B5N4P (Imm2, #44), neutral boron vacancy (next to 2 N and 2 P), 70-atom supercell, referenced to the pure elements; hybrid DFT (HSE06) (remark: doubtful: it includes the strain energy of another functional's geometry); defect formation energy: -0.33 eV
Ni5Ga6 (C2/m, #12), neutral nickel vacancy (site 2 of 3), Ni-rich limit, 33-atom supercell; hybrid DFT (HSE06) (remark: doubtful: it includes the strain energy of another functional's geometry); defect formation energy: 0.76 eV
Ge8S3Se4Te (Pm, #6), neutral sulfur vacancy (site 3 of 3), 32-atom supercell, referenced to the pure elements; hybrid DFT (HSE06) (remark: doubtful: it includes the strain energy of another functional's geometry); defect formation energy: 2.26 eV
Fr2PoCl4Br2 (I4/mmm), neutral Po vacancy, 36-atom cell, from the pure elements; DFT (PBEsol) (remark: doubtful: the cell isn't fully relaxed); defect formation energy: 6.80 eV
YAlCO (P6_3mc, #186), neutral oxygen vacancy, 32-atom supercell, referenced to the pure elements; DFT (PBEsol); defect formation energy: 6.11 eV
Cd3HgSe3Te (P3m1, #156), neutral interstitial cadmium, 32-atom supercell, referenced to the pure elements; revTPSS (remark: doubtful: it includes the strain energy of another functional's geometry); defect formation energy: 0.58 eV
Y8GeSe3S3 (R-3m, #166), neutral yttrium vacancy (5-fold site), 30-atom supercell, referenced to the pure elements; DFT (PBEsol); defect formation energy: 2.60 eV
La3ScO6 (Amm2, #38), neutral lanthanum vacancy (site 2 of 2), 30-atom supercell, referenced to the pure elements; hybrid DFT (HSE06) (remark: doubtful: it includes the strain energy of another functional's geometry); defect formation energy: 14.06 eV
CdZn7SeTe7 (P1, #1), neutral zinc vacancy (site 1 of 7), 32-atom supercell, referenced to the pure elements; DFT (PBEsol); defect formation energy: 2.15 eV
MoPt2 (Cmcm, #63), neutral molybdenum vacancy, Pt-rich limit, 36-atom supercell; DFT (r2SCAN); defect formation energy: 1.78 eV
MgHfPd2 (P6_3/mmc, #194), neutral hafnium antisite on the magnesium site, 32-atom supercell, referenced to the pure elements; OFR2 (remark: doubtful: it includes the strain energy of another functional's geometry); defect formation energy: 0.25 eV
Mg3Sc4Hf (P4/mmm, #123), neutral scandium vacancy (next to 8 Mg and 4 Sc), 32-atom supercell, referenced to the pure elements; DFT (PBEsol); defect formation energy: 1.55 eV
SnGeSi4 (P3m1, #156), neutral silicon antisite on the tin site (next to 3 Ge and 1 Si), 36-atom supercell, referenced to the pure elements; DFT (r2SCAN); defect formation energy: -0.56 eV
VIr7 (Fm-3m, #225), neutral iridium vacancy (next to 10 Ir and 2 V), Ir-rich limit, 32-atom supercell; r2SCAN+D3(BJ); defect formation energy: 2.69 eV
BaGa (P6_3/mmc, #194), neutral gallium antisite on the barium site, Ba-rich limit, 24-atom supercell; DFT (r2SCAN) (remark: doubtful); defect formation energy: 0.69 eV
gallium antimonide (GaSb) (R-3m, #166), neutral gallium antisite on the antimony site, Ga-rich limit, 28-atom supercell; DFT-LDA (remark: doubtful: it includes the strain energy of another functional's geometry); defect formation energy: 0.86 eV